First-principles data

the gas-phase ion-pair formation e⁻ + EtSH → CH2SH⁺ + CH3⁻ + e⁻, parent molecule: ethanethiol by ωB97M-V//ωB97X-D3(BJ) (remark: not checked against measurements) => minimum energy thermochemically required for the reaction at 0 K 11.00 eV